DFT results

r2SCAN+U run on B8 manganous oxide finished: ρ = 5.34 g/cc, formation energy with respect to competing phases = 106 meV per atom [expt.: MnO (rocksalt, Fm-3m): density 5.45 g/cm³]
r2SCAN+rVV10 run on Ag2Cl7Sc in P-1, #2 finished: ρ = 3.47 g/cc, formation energy with respect to competing phases = 24 meV per atom, cohesive energy per atom = 3.30 eV atom⁻¹
r2SCAN+U run on CoMg2Se3 in Cmc2_1, #36 finished: ρ = 3.80 g/cc
r2SCAN+rVV10 run on RhSbSe5Zr in Pm, #6 finished: ρ = 6.25 g/cc, formation energy with respect to competing phases = 47 meV per atom, cohesive energy per atom = 4.35 eV atom⁻¹, electronic DOS g(E_F) = 0.13 per eV per atom
r2SCAN+rVV10 run on GaMoSbSe5 in P-1, #2, no spin finished: ρ = 5.70 g/cc, cohesive energy per atom = 3.73 eV atom⁻¹
DFT-r2SCAN run on Ni5H4 in R-3m finished: ρ = 8.19 g/cc, formation energy with respect to competing phases = 21 meV per atom, cohesive energy per atom = 3.61 eV atom⁻¹, electronic DOS g(E_F) = 0.49 per eV per atom
r2SCAN+D4 run on CsSe3V3 in P2_1/m, #11 finished: ρ = 4.92 g/cc, formation energy with respect to competing phases = 11 meV per atom, electronic DOS g(E_F) = 0.33 per eV per atom
r2SCAN+rVV10 run on In3S4Sb in R-3m, #166 finished: ρ = 5.17 g/cc, formation energy with respect to competing phases = 218 meV per atom, cohesive energy per atom = 3.33 eV atom⁻¹, electronic DOS g(E_F) = 0.03 per eV per atom